{"compound": "K2Rb2TeSe", "space_group": "Imma", "method": "BEEF-vdW", "calculated lowest direct band-gap energy E_dir [eV]": 2.073}
{"compound": "Ge3Si2C3", "space_group": "P-6m2", "method": "MVS", "calculated lowest direct band-gap energy E_dir [eV]": 0.507}
{"compound": "BaP2O6", "space_group": "C2/c", "system": "on the lattice of BaAs2O6", "method": "r2SCAN0", "calculated lowest direct band-gap energy E_dir [eV]": 7.506}
{"compound": "tetragonal SnHgSe2", "space_group": "I-42d, No. 122", "method": "HSE06", "calculated lowest direct band-gap energy E_dir [eV]": 1.528, "harmonic mean of the directional hole effective masses [m_0]": 0.887}